Simulation summary

| crystal | system | functional | remark | O 1s binding energy relative to the average for oxygen in the defect-free film [eV] |
|---|---|---|---|---|
| amorphous InGaZnO4 cooled from the melt at 3 K/ps | O atom (neighbours Ga at 1.90 Å (which has 4 O), In at 2.20 Å (7 O), In at 2.21 Å (6 O), In at 2.57 Å (6 O); 3.27 Å from the defect) at an O vacancy (charge 0; the missing O was bonded to 2 Ga and 1 Zn; nearest metals Ga at 1.4 Å, Zn at 1.4 Å, Ga at 2.1 Å, Zn at 3.5 Å and Zn at 3.6 Å) | HSE06 ΔSCF on r²SCAN geometries | not checked against measurements; a learned potential made the glass | -0.55 |